{"compound": "Na2Te2O7", "space_group": "Imma", "system": "Ag substituting for Na (site 1 of 2), 1 in 8", "method": "r²SCAN+D3(BJ)", "net spin moment of the cell [μB]": 0.000, "largest spin moment on one atom [μB]": 0.000}
{"compound": "monoclinic InGa3AlP5", "space_group": "#8", "system": "(010)-oriented surface, thickness t = 3.9 Å", "method": "PET-OMat-S (machine-learned potential)", "surface energy [J/m2]": 0.57}
{"compound": "cubic ordered Pt3Al0.5In0.5", "space_group": "#225", "method": "HSE06", "volume [Å³/atom]": 15.4}
{"compound": "trigonal Pb2SnSe2Te", "space_group": "#156", "system": "point defect Sb_Sn, on 1 of 4 sublattice sites", "method": "r2SCAN", "substitution energy [eV]": 1.12}